DFT results

FeIr7 (Fm-3m, cubic), at 10 GPa
functional: r2SCAN
remark: not the ground state; doubtful
density of states within about 0.2 eV of the Fermi level: 0.690 states/eV per atom

TaW2Mo3 (P4/mmm, tetragonal)
functional: WC
density of states within about 0.2 eV of the Fermi level: 0.493 states/eV per atom

AgCoP (P4/nmm, tetragonal)
functional: LDA
density of states within about 0.2 eV of the Fermi level: 0.921 states/eV per atom
largest spin moment on one atom: 0.000 μB

Ga2AlP2As (P-3m1, trigonal), on the lattice of In2AlP2As
functional: r2SCAN
density of states within about 0.2 eV of the Fermi level: 0.448 states/eV per atom
Drude plasma energy (mean over directions): 5.636 eV
Drude plasma energy (in the basal plane): 5.642 eV
Drude plasma energy (along c): 5.624 eV
resistivity times mean free path, ρλ (mean over directions): 12.28 10⁻¹⁶ Ω m²
resistivity times mean free path, ρλ (in the basal plane): 12.23 10⁻¹⁶ Ω m²

In4PBiSb2 (R3m, rhombohedral)
functional: LDA
density of states within about 0.2 eV of the Fermi level: 0.084 states/eV per atom

Ge4Si3C (Pm, monoclinic)
functional: GFN1-xTB (tight binding)
remark: doubtful: it relaxed to a cell whose proportions differ from the given one's by over 8%
density of states within about 0.2 eV of the Fermi level: 0.546 states/eV per atom

Ta2N (P63/mmc), on the lattice of Re2N
functional: LDA
density of states within about 0.2 eV of the Fermi level: 0.427 states/eV per atom

La4Pd2Zn2BC (I4/mmm, tetragonal), +1.2% uniaxial strain along [100]
functional: PBEsol
density of states within about 0.2 eV of the Fermi level: 0.668 states/eV per atom
energy relative to the unstrained cell: 0.475 meV/atom
uniaxial stress, positive in tension: 0.557 GPa

FeIr2Rh (I-4m2), at 2 GPa
functional: LAK
density of states within about 0.2 eV of the Fermi level: 0.652 states/eV per atom
mean Fermi velocity: 4.064 10⁵ m/s
spin polarisation near the Fermi level: 2.04 %
largest spin moment on one atom: 3.335 μB

Pd2Au2Zn (I4/mmm, tetragonal)
functional: HSE06
density of states within about 0.2 eV of the Fermi level: 0.211 states/eV per atom
shear modulus (Hill average): 39.00 GPa
Young's modulus (Hill average): 107.7 GPa
elastic constant C11: 186.1 GPa
elastic constant C12: 118.3 GPa
elastic constant C13: 141.9 GPa

PtSnTe3S (P3m1, trigonal), +0.5% uniaxial strain along [11-20]
functional: r²SCAN+D3(BJ)
density of states within about 0.2 eV of the Fermi level: 0.346 states/eV per atom
energy relative to the unstrained cell: 0.101 meV/atom
uniaxial stress, positive in tension: 0.304 GPa

Mg3Au3Ge (R-3m, rhombohedral)
functional: optB86b-vdW
density of states within about 0.2 eV of the Fermi level: 0.346 states/eV per atom

Y2ZnGa (Amm2, orthorhombic)
functional: PBEsol
density of states within about 0.2 eV of the Fermi level: 1.024 states/eV per atom
mean Fermi velocity: 2.540 10⁵ m/s
Drude plasma energy (mean over directions): 3.035 eV
resistivity times mean free path, ρλ (mean over directions): 18.27 10⁻¹⁶ Ω m²

Hf2Nb2CN (Cmmm, orthorhombic), on the lattice of Hf2Zr2CN
functional: r²SCAN+SOC
density of states within about 0.2 eV of the Fermi level: 0.519 states/eV per atom

SnSTe (P-3m1, trigonal)
functional: SOGGA
density of states within about 0.2 eV of the Fermi level: 0.320 states/eV per atom

Cu3PSe4 (P-43m), +1% biaxial strain in the (001) plane, other dimensions held
functional: PBEsol
density of states within about 0.2 eV of the Fermi level: 0.353 states/eV per atom
energy relative to the unstrained cell: 2.000 meV/atom
mean in-plane stress, positive in tension: 1.506 GPa

tricopper silicide (Cmmm, orthorhombic)
functional: BEEF-vdW
density of states within about 0.2 eV of the Fermi level: 0.274 states/eV per atom
mean Fermi velocity: 9.307 10⁵ m/s

VMnGa (I4mm, tetragonal)
functional: LDA (VWN)
density of states within about 0.2 eV of the Fermi level: 1.057 states/eV per atom
mean Fermi velocity: 2.072 10⁵ m/s

Cu3Au-type HfPt3, -2.25% biaxial strain in the (001) plane
functional: r2SCAN
density of states within about 0.2 eV of the Fermi level: 0.061 states/eV per atom
energy relative to the unstrained cell: 21.54 meV/atom
mean in-plane stress, positive in tension: -9.914 GPa

AlZr6Sn (P-6m2, hexagonal)
functional: LDA
density of states within about 0.2 eV of the Fermi level: 0.660 states/eV per atom

Hf2ZrMoC4 (Pmmm, orthorhombic), on the lattice of Ti2ZrMoC4
functional: r2SCAN
density of states within about 0.2 eV of the Fermi level: 0.323 states/eV per atom

MnP-type nickel monosilicide (Pnma, orthorhombic), +2% uniaxial strain along [100]
functional: r²SCAN+rVV10
density of states within about 0.2 eV of the Fermi level: 0.242 states/eV per atom
energy relative to the unstrained cell: 2.962 meV/atom
uniaxial stress, positive in tension: 3.903 GPa

ScZrGa (I4mm, tetragonal)
functional: HSE06
density of states within about 0.2 eV of the Fermi level: 0.513 states/eV per atom
mean Fermi velocity: 4.324 10⁵ m/s
shear modulus (Hill average): 46.32 GPa
Young's modulus (Hill average): 118.8 GPa
elastic constant C11: 161.0 GPa
elastic constant C12: 32.90 GPa

HfTiC (Pmn2_1, orthorhombic)
functional: r2SCAN
density of states within about 0.2 eV of the Fermi level: 0.564 states/eV per atom
Drude plasma energy (mean over directions): 3.688 eV
resistivity times mean free path, ρλ (mean over directions): 14.08 10⁻¹⁶ Ω m²

WB2 (R-3m)
functional: vdW-DF-cx
density of states within about 0.2 eV of the Fermi level: 0.298 states/eV per atom

HfIr5Al4 (P4/mmm, tetragonal)
functional: LDA
density of states within about 0.2 eV of the Fermi level: 0.232 states/eV per atom

Mo2PtNi (Pmm2, orthorhombic), on the lattice of Mo2PtAg
functional: r2SCAN
density of states within about 0.2 eV of the Fermi level: 0.843 states/eV per atom
mean Fermi velocity: 3.263 10⁵ m/s
Drude plasma energy (mean over directions): 4.722 eV
resistivity times mean free path, ρλ (mean over directions): 9.797 10⁻¹⁶ Ω m²

SnFe3Ge2 (P6/mmm, hexagonal)
functional: PBEsol
density of states within about 0.2 eV of the Fermi level: 1.069 states/eV per atom
spin polarisation near the Fermi level: -65.33 %
shear modulus (Hill average): 70.84 GPa
Young's modulus (Hill average): 185.6 GPa
elastic constant C11: 268.9 GPa
elastic constant C12: 161.5 GPa

Y4CS3 (I4/mmm)
functional: WC
density of states within about 0.2 eV of the Fermi level: 0.305 states/eV per atom

Rb2AgBr3Cl (Amm2)
functional: r²SCAN+rVV10
density of states within about 0.2 eV of the Fermi level: 0.457 states/eV per atom

In2Sb2SeSTe4 (P2/m)
functional: HSE06+D3(BJ)
density of states within about 0.2 eV of the Fermi level: 0.207 states/eV per atom
shear modulus (Hill average): 21.67 GPa
Young's modulus (Hill average): 56.02 GPa
Poisson's ratio (Hill average): 0.293

MoIr2CuAl4 (P4mm)
functional: PBEsol
density of states within about 0.2 eV of the Fermi level: 0.518 states/eV per atom
spin polarisation near the Fermi level: 4.52 %
shear modulus (Hill average): 79.86 GPa
Young's modulus (Hill average): 210.6 GPa
elastic constant C11: 271.9 GPa
elastic constant C12: 170.9 GPa